compound, system, method, remark, saturation coverage (until sites run out or further molecules gain over 0.6 eV less than the first) [molecules per nm²]
amorphous SiO2 with 4.1 OH/nm², "inhibitor layer of CF3C2H4SH (bound by CF3C2H4SH + OH* → C3H4SF3* + H2O), 1.45 nm² cell", HSE06-D3(BJ)//r2SCAN+rVV10, r2SCAN+rVV10 missed its lab check on layers' densities and losses; one patch of a glass that a learned potential made; the full layer is unfavourable at 200 °C and 100 Pa; the slab has a lower form; this layer may not form, 3.4